First-principles data

HSE06 + one-dimensional multiphonon theory run on InGaZnO4 (space group P2/m), interstitial O, with its cations ordered, net spin 1 μB at charge +1 and 0 μB at charge 0 (remark: other routes probably dominate; such values missed their lab check badly, and real capture can be far faster) finished: direct multiphonon capture cross-section at 300 K (electron capture at charge +1) = 4.1e-20 cm², direct multiphonon capture cross-section at 150 K (electron capture at charge +1) = 2.8e-20 cm², direct multiphonon capture cross-section at 450 K (electron capture at charge +1) = 5.3e-20 cm², direct multiphonon capture coefficient at 300 K (electron capture at charge +1) = 9.5e-13 cm³/s, activation energy of the capture cross-section near 300 K (electron capture at charge +1) = 0.02 eV